Computed values

r2SCAN run on BaCaPd2Al4 (#38) finished: lightness in the CIE L*a*b* color space = 73, a* value = 4, CIELAB b* = 0.00, C* = 4